Simulation summary

AgWO3 [Pm-3m] by LDA (remark: doubtful) -> N(E) within ~0.2 eV of EF 0.225 states/eV per atom
BaPd5 [P6/mmm] by LDA -> N(E) within ~0.2 eV of EF 0.895 states/eV per atom